Simulation summary

a-InGaO (In:Ga = 3:1), O atom (bonded to 3 In; 3.55 Å from the defect) at an O vacancy (charge 0; the missing O was bonded to 4 In; nearest metals In at 1.7 Å, In at 2.2 Å, In at 2.4 Å, In at 2.8 Å and In at 3.3 Å)
functional: HSE06 on r²SCAN geometries
remark: such values missed their lab check; a learned potential made the glass; it may ionize in a larger cell
quadrupole coupling C_Q of ¹⁷O: 6.82 MHz

amorphous In-Ga-Zn oxide (In:Ga:Zn = 3:1:2), O atom (bonded to 3 In and 1 Zn; 3.84 Å from the defect) at an O vacancy with one H 3.6 Å away (charge -1; as H on metal; the missing O was bonded to 3 In and 1 Ga; the metals nearest to the vacant site are Zn at 1.5 Å, Ga at 1.6 Å, In at 2.5 Å, Zn at 2.8 Å and Zn at 3.5 Å)
functional: DFT-r2SCAN
remark: not checked against measurements; a learned potential made the glass; it may ionize in a larger cell; metals trap two of the electrons, and in HSE06 such forms are almost never as stable as charge +1; without the cell's charged background, about 0.2 eV higher per unit of positive charge; with the core hole its sign may differ
initial-state O 1s binding-energy shift (relative to its element's mean in the defect-free film): -0.41 eV
initial-state O 1s binding-energy shift (relative to the same atom without the defect): -0.12 eV

AlH3(N(CH3)3) adsorbed on Al-terminated Al3Ti(110) precovered with 17.9 Ti per nm², supercell area of 1.4 nm²
functional: rev-vdW-DF2
remark: the program warned about an electronic state; an adsorbed state may be short-lived; it may split as it lands
shortest bond from adsorbate Al to surface Ti: 2.75 Å
shortest bond from adsorbate H to surface Ti: 1.91 Å
Al-N bond length within the adsorbate: 2.18 Å
longest C-N bond length within the adsorbate: 1.49 Å
longest Al-H bond length within the adsorbate: 2.01 Å

addition channel of the gas-phase WOCl4 + H2S reaction leading to W(OH)(SH)Cl4
functional: transition-state theory with Eckart tunneling on ωB97M-V//ωB97X-D3(BJ)
remark: not checked against measurements; may be far slower at low pressure
log10 of the rate constant in cm³ molecule⁻¹ s⁻¹ (100 °C, high-pressure limit): -29.8
log10 of the rate constant in cm³ molecule⁻¹ s⁻¹ (200 °C, high-pressure limit): -26.4
log10 of the rate constant in cm³ molecule⁻¹ s⁻¹ (300 °C, high-pressure limit): -24.2
log10 of the rate constant in cm³ molecule⁻¹ s⁻¹ (400 °C, high-pressure limit): -22.5

extra germanium atom in porous organosilicate glass (SiCOH) with a 2:3 methyl-to-Si ratio, q = +2, EF = Eg/2 above the VBM, average of the lowest-energy sites of all cells
functional: PBEsol on r²SCAN geometries
remark: not checked against measurements; the glass is a bond-switching model
solution energy (against bulk Ge): 4.40 eV
solution energy (against a free Ge atom): 0.25 eV

hydroxylated alpha-phase Al2O3 (0001) with 15.3 × 10¹⁴ bridging OH groups per cm², I atom (bonded to In; accepting 2 H bonds from O; one of 3 alike) of intact adsorbed InI3, coverage = 0.73/nm2
functional: HSE06 ΔSCF on r²SCAN+rVV10 geometries
remark: its lab check passed, but had no case like this
core-level I 3d5/2 binding energy (from the vacuum level of the adsorbate-free surface, calibrated to one measured line): 623.24 eV

reaction Mo(CH2CHCH2)Cp(CO)2* → Mo(CH2CHCH2)(CO)2* + (Cp)* on Mo(111)
functional: harmonic transition-state theory on rev-vdW-DF2
remark: this method missed its lab check on barriers; the barrier may be far too high, as the path may not begin at the reactant's lowest pose; only an estimate, as no saddle converged
log10 of the forward rate constant in s⁻¹ (200 °C): 0.5
log10 of the forward rate constant in s⁻¹ (300 °C): 2.9
log10 of the forward rate constant in s⁻¹ (400 °C): 4.6
log10 of the backward rate constant in s⁻¹ (300 °C, per site at unit coverages): -6.4
log10 of the reaction probability per collision from the gas (300 °C): 0.0

amorphous In-Ga-Zn oxide (In:Ga:Zn = 3:1:1), In atom (bonded to 5 O at 2.03 to 2.35 Å), defect-free, quenched sample 8
functional: HSE06 on r²SCAN geometries
remark: such values missed their lab check, which had only other elements; a learned potential made the glass
quadrupole coupling C_Q of ¹¹⁵In: 309 MHz

cubic ordered Ga0.75Al0.25P in P-43m, Pt interstitial, atomically ordered alloy
functional: G0W0@r²SCAN + r²SCAN relaxation energies
remark: a lower state may be missing; spin-orbit coupling matters here, and is left out; less sure for a partly filled d or f shell; a charge may not be stable; not converged with the cell's size; not checked against measurements
transition level above valence band (+2/+1): 0.10 eV

oxygen vacancy (V_O) in amorphous indium germanium oxide with In:Ge = 5:1
functional: DFT-r2SCAN
remark: a learned potential made the glass; not checked against measurements
standard deviation over sites of the lowest single-hop barrier (charge +2, the vacancy moves): 0.30 eV

cubic nickel disilicide in Fm-3m, K diffusion via vacancies, substitutional on the Si site, paired with V_Si
functional: RPBE on r²SCAN geometries
remark: the same calculation in r2SCAN missed its lab check
activation energy of diffusion at a fixed vacancy concentration: 0.33 eV

N DB (two Si backbonds) + H near the Si3N4/Si(001) interface, a-Si3N4 side of interface 2, d = 0.1 Å
functional: HISS
remark: one site in one model; shallow levels aren't counted; a lower structure may be missing
stable charge across the gap of Si: 0.00 e

Si0.5Ge0.5(100)-(2×1), with one H on each dimer atom, etch step (*Si)GeH3 → *SiH + GeH2(g) (GeH2 leaving; once the site has reacted with 2 H2), at the Ge that starts bonded to H at 1.53, H at 1.53, H at 1.54 and Si at 2.40 Å, whose 1.53 Å bond breaks, whose 2.40 Å bond breaks, 1.22 nm² cell
functional: HSE06-D3(BJ)//r²SCAN+rVV10
remark: its k-points omit Γ, so the gap may be too wide; may include the relief of strain in an etched pit; one random arrangement of the alloy
computed gap of the thin slab with its surface states (after the step, with any gaseous product gone): 2.23 eV
highest occupied level of the slab (after the step, with any gaseous product gone, relative to vacuum): -5.31 eV
lowest unoccupied level of the slab (after the step, with any gaseous product gone, relative to vacuum): -3.07 eV

HfHI3 + SiH4 → HfH2I2 + SiH3I (gas-phase ligand exchange)
functional: transition-state theory with Eckart tunneling on r²SCAN-D4//ωB97X-D3(BJ)
remark: not checked against measurements
log10 of the rate constant in cm³ molecule⁻¹ s⁻¹ (100 °C, high-pressure limit): -26.2
log10 of the rate constant in cm³ molecule⁻¹ s⁻¹ (200 °C, high-pressure limit): -23.5
log10 of the rate constant in cm³ molecule⁻¹ s⁻¹ (300 °C, high-pressure limit): -21.7
log10 of the rate constant in cm³ molecule⁻¹ s⁻¹ (400 °C, high-pressure limit): -20.5

the gas-phase protolysis WBr4I + HI → WBr3I2 + HBr
functional: transition-state theory with Eckart tunneling on ωB97M-V//ωB97X-D3(BJ)
remark: this method missed its lab check on rates; strong spin-orbit coupling is left out
log10 of the rate constant in cm³ molecule⁻¹ s⁻¹ (100 °C, high-pressure limit): -18.0
log10 of the rate constant in cm³ molecule⁻¹ s⁻¹ (200 °C, high-pressure limit): -17.2
log10 of the rate constant in cm³ molecule⁻¹ s⁻¹ (300 °C, high-pressure limit): -16.6
log10 of the rate constant in cm³ molecule⁻¹ s⁻¹ (400 °C, high-pressure limit): -16.1

an O vacancy near the interface of ZrO2/SiO2 on Si(001), 0.8 Å into the amorphous SiO2 from interface 3, the second interface of SiO2 with ZrO2, at a site bonded to 1 Si + 2 Zr
functional: DFT-HSE06
remark: one site in one model; one charge is only metastable; a nearby site is lower; a lower state of another sort isn't counted; this method missed its lab check; includes rebonding
vertical level above valence band of Si (charge -1 to 0): 0.10 eV
relaxation energy after the vertical transition (charge -1 to 0): 1.26 eV
mass-weighted displacement ΔQ between the charge states (0/-1): 6.8 amu^½ Å

free-standing (110) slab of monoclinic (P21/c) Hf0.5Zr0.5O2 with 8 cation layers, Hf/Zr alternating plane by plane, coverage of 3 added O (as peroxide) per 38 Å² on each face
functional: PBEsol on r²SCAN+rVV10 geometries
remark: not checked against measurements
surface energy (mean of both faces, relative to the crystal and free O2 at 0 K): 1.95 J/m2
energy relative to the bulk monoclinic (P21/c) phase and free O2 at 0 K: 581.8 meV per cation
energy of the crystal that it was cut from relative to the bulk monoclinic (P21/c) phase: 0.1 meV per cation
energy change from the bare film (per O added as a peroxide, taking up O2, negative if favorable): 0.398 eV
magnitude of the difference between its faces' vacuum levels: 0.46 eV

(0001) face of beta-Si3N4 carrying 6.0 NH2 sites and 6.0 NH sites per nm², band of the wag of NH2 bonded to Hf and Si (mixed with the twist of NH2 bonded to Hf and Si; the higher in wavenumber of 2 such; one mode per cell) at the reacting site after the step N-HfCl2(NH2)* + NH3 → N-HfCl(NH2)2* + HCl (earlier: HfCl4 binds at N-H and loses Cl as HCl, then NH3 replaces the grafted group's Cl with NH2, releasing HCl), 1.5 nm² surface cell
functional: r²SCAN+rVV10
remark: not checked against measurements; the product may have lower forms
infrared intensity (per cell, field normal to the surface): 20 km/mol

a-InZnO (In:Zn = 1:2), O atom (bonded to 2 In and 2 Zn; 2.47 Å from the defect) at an O vacancy holding one H (charge -1; as H on metal; the missing O was bonded to 2 In and 2 Zn; nearest metals Zn at 1.9 Å, In at 2.1 Å, Zn at 2.4 Å, In at 2.5 Å and Zn at 2.9 Å)
functional: DFT-r2SCAN
remark: not checked against measurements; a learned potential made the glass; it may ionize in a larger cell; metals trap two of the electrons, and in HSE06 such forms are almost never as stable as charge +1; includes a lasting rearrangement of the glass; without the cell's charged background, about 0.2 eV higher per unit of positive charge; with the core hole its sign may differ
initial-state O 1s binding-energy shift (relative to its element's mean in the defect-free film): -0.21 eV
initial-state O 1s binding-energy shift (relative to the same atom without the defect): -0.07 eV

GaN (0001) face covered with adsorbed hydrogen, reaction AlCH3(g) + H* → AlH(CH3)* (insertion in a surface bond) at a surface Ga atom, three out of four top-layer atoms carry H, 1.05 nm² simulation cell
functional: transition-state theory on r²SCAN+rVV10
remark: not checked against measurements; a higher saddle may lie on the way; a lower path may exist
log10 of the rate of crossing the barrier in s⁻¹ (from the gas at 1 Torr, per free site, 1100 °C): 3.0
log10 of the rate constant of crossing the barrier in s⁻¹ (from the adsorbed state, 700 °C): -0.3
log10 of the rate constant of crossing the barrier in s⁻¹ (from the adsorbed state, 900 °C): 2.0
log10 of the rate constant of crossing the barrier in s⁻¹ (from the adsorbed state, 1100 °C): 3.6

4H-silicon carbide in P6_3mc, Au at the Si position, 4H polytype, charge -2, spin 1/2, on the hexagonal site of Si, about Cs symmetry, nucleus: C with 4 Si at 1.87 to 1.90 Å, 4.76 Å from the atom with the most spin, mean of 2 alike
functional: DD-PBE0 on HSE06 geometries
isotropic ¹³C hyperfine coupling a: 13.0 MHz
axial ¹³C hyperfine coupling b (A∥ = a + 2b): 5.25 MHz
net spin on the atom (in its Voronoi cell): 0.045 electrons

gaseous Nb(NtBu)(NEt2)2, name: (tert-butylimido)bis(diethylamido)niobium
functional: G0W0@ωB97X-D3(BJ)//ωB97X-D3(BJ)
remark: not checked against measurements
binding energy of occupied level 1 (counted from the highest, with levels of like energy grouped): 6.2 eV
binding energy of occupied level 2 (counted from the highest, with levels of like energy grouped): 7.9 eV
binding energy of occupied level 3 (counted from the highest, with levels of like energy grouped): 8.2 eV
binding energy of occupied level 4 (counted from the highest, with levels of like energy grouped): 8.7 eV
binding energy of occupied level 5 (counted from the highest, with levels of like energy grouped): 8.9 eV
binding energy of occupied level 6 (counted from the highest, with levels of like energy grouped): 10.7 eV

tetragonal zinc orthostannate in P4_122, Re at the Zn position, at the 4a Wyckoff position, CN = 6 (O), d_avg = 2.13 Å, growth conditions most favourable for incorporation, Δμ(Re) = 0 eV, Δμ(Zn) = -0.82 eV, zero = pure element
functional: r²SCAN with HSE06 band edges
remark: not checked against measurements
formation energy with Fermi level at valence band top (charge +2): -4.04 eV
formation energy with Fermi level in mid gap: -0.76 eV

amorphous mixed oxide of indium, gallium and zinc in the atomic proportions 1:4:1, O atom (bonded to 1 In and 2 Ga; 3.21 Å from the defect) at interstitial H (charge -1; as a hydroxyl; nearest metals Ga at 2.4 Å, Zn at 2.5 Å, Ga at 2.8 Å, In at 2.8 Å and Zn at 3.0 Å)
functional: LAK on r²SCAN geometries
remark: such values missed their lab check; a learned potential made the glass; metals trap two of the electrons, and in HSE06 such forms are almost never as stable as charge +1
quadrupole coupling C_Q of ¹⁷O: 4.83 MHz

scission of CH3CH* into CH3* and CH* on Al-terminated ZrAl3 (110) in the D0₂₃ (ZrAl3-type) structure
functional: harmonic transition-state theory on RPBE//rev-vdW-DF2
log10 of the forward rate constant in s⁻¹ (200 °C): -6.7
log10 of the forward rate constant in s⁻¹ (300 °C): -3.2
log10 of the forward rate constant in s⁻¹ (400 °C): -0.7
log10 of the backward rate constant in s⁻¹ (300 °C, per site at unit coverages): -2.7

tetragonal ordered Ga0.5Al0.5Sb in P-4m2, Pt at the Ga position, atomically ordered alloy
functional: r²SCAN+rVV10
distance from the Pt atom to its nearest neighbour, Sb (charge 0): 2.58 Å
displacement of the Pt atom from the lattice site (charge 0): 0.11 Å
distance from the Pt atom to its nearest neighbour, Sb (charge -2): 2.58 Å
displacement of the Pt atom from the lattice site (charge -2): 0.06 Å

one H atom filling a monovacancy 3.7 Å beneath the Rh(100) surface, H at the vacancy edge, cost of creating the vacancy included
functional: r²SCAN+rVV10 on rescaled rev-vdW-DF2 geometries
remark: the same calculation in rev-vdW-DF2 missed its lab check on pure metals
substitution energy (H taken from gaseous ½ H2, Rh returned to solid Rh): 1.83 eV

gaseous Hf(OiPr), name: isopropoxohafnium
functional: binary-encounter-Bethe (BEB) theory on G0W0 levels//ωB97X-D3(BJ)
remark: not checked against measurements
total electron-impact ionization cross section at 50 eV: 17.0 Å²
total electron-impact ionization cross section at 70 eV: 17.2 Å²
total electron-impact ionization cross section at 100 eV: 16.4 Å²
total electron-impact ionization cross section at 200 eV: 12.7 Å²
total electron-impact ionization cross section at 500 eV: 7.33 Å²
total electron-impact ionization cross section at 1000 eV: 4.42 Å²

otherwise clean GaAs(110), strained by +1.5% in its plane, reaction CH3* + H* → CH4(g) (recombinative desorption) at two bonded surface atoms (Ga-CH3 and As-H), 1.39 nm² cell
functional: HSE06-D3(BJ)//r²SCAN+rVV10
remark: not checked against measurements
reaction energy (to the separated products): -0.06 eV
reaction energy (to the adsorbed products, before desorption): -0.28 eV
desorption energy of the gaseous product: 0.23 eV

Zr on Si's site near the interface of Hf0.5Zr0.5O2/SiO2 on Si(001), d = 0.6 Å on the amorphous Hf0.5Zr0.5O2 side of interface 3 (second SiO2/Hf0.5Zr0.5O2 interface), coordinated by 4 O
functional: HISS
remark: one site in one model; shallow levels aren't counted
stable charge across the gap of Si: 0.00 e

I* on F-precovered (12.3 nm⁻²) Ru/Si-terminated CsCl-type RuSi(110), supercell area of 0.97 nm²
functional: r²SCAN+rVV10//rev-vdW-DF2
remark: the same calculation in rev-vdW-DF2 missed its lab check on clean surfaces; the surface itself rearranges; the layer rearranges into a lower form than its reference; the layer has a lower arrangement that the search missed; may include a further rebuilding of the surface
adsorption energy (negative if bound): -2.51 eV
change in adsorption energy from the clean surface (positive if weaker): 0.27 eV

cubic ordered Ga0.875Al0.125As in F-43m, Ti at the Al position, atomically ordered alloy
functional: DFT-HSE06
remark: spin-orbit coupling matters here, and is left out; less sure for a partly filled d or f shell; this method missed its lab check
transition level above valence band (+1/0): 0.34 eV
transition level below conduction band (+1/0): 1.15 eV
transition level above valence band (0/-1): 1.25 eV
transition level below conduction band (0/-1): 0.23 eV